DFT results

MoO3, sheet by DFT (PBE) => electron affinity 6.57 eV
GeC, 2D sheet, +1.6% uniaxial strain along the shortest lattice vector by MS2 => electron affinity 2.68 eV
SnO, sheet, -1% biaxial strain in its plane by DFT (PBEsol) => electron affinity 2.60 eV
Bi2Sb4Se3Te6, sheet, +1% biaxial strain in its plane by DFT (r2SCAN) => electron affinity 4.56 eV
GeSb$_{2}$Te$_{4}$, 2D sheet by DFT (r2SCAN) => electron affinity 4.17 eV
TiS2, sheet, on the lattice of TiSe2 by hybrid DFT (HSE06) => electron affinity 5.38 eV
Hf2Se3S, sheet by DFT (r2SCAN) => electron affinity 5.03 eV
InGaS$_{2}$, 2D sheet by DFT (PBE) (remark: doubtful) => electron affinity 4.68 eV
In3Al2GaSe6, sheet by DFT (PBEsol) (remark: doubtful) => electron affinity 4.33 eV
WMo2S6, sheet, +3.6% biaxial strain in its plane by RPBE+SOC => electron affinity 4.73 eV
Bi2In2As3Br3, sheet by rVV10 (remark: doubtful) => electron affinity 5.22 eV
GdLaBr$_{6}$, 2D sheet, lattice fixed to that of GdYBr$_{6}$ by DFT (PBE) => electron affinity 5.12 eV
PtS2, sheet by MS2 => electron affinity 4.47 eV
GaP, sheet by hybrid DFT (HSE06) => electron affinity 3.57 eV
ZrTiSnSe$_{6}$, 2D sheet by DFT (r2SCAN) => electron affinity 5.49 eV
SnBiSbTe$_{4}$, 2D sheet, in-plane ε$_{xx}$ = ε$_{yy}$ = -1.5% by PW91 => electron affinity 4.21 eV